Calculated properties

isolated slab with 8 metal-atom layers built from bulk P21/c Hf₀.₅Zr₀.₅O₂ in the (110) orientation, hafnium and zirconium occupying alternate planes, 1 H₂O added to each face of the 38 Å² cell
functional: r2SCAN+rVV10
remark: not checked against measurements; sensitive to the arrangement of H
cation layer 1 effective coordination number (layers numbered from the higher-vacuum-level side): 5.9
cation layer 2 effective coordination number (layers numbered from the higher-vacuum-level side): 6.7
cation layer 3 effective coordination number (layers numbered from the higher-vacuum-level side): 6.7
cation layer 4 effective coordination number (layers numbered from the higher-vacuum-level side): 6.7
cation layer 5 effective coordination number (layers numbered from the higher-vacuum-level side): 6.7
cation layer 6 effective coordination number (layers numbered from the higher-vacuum-level side): 6.7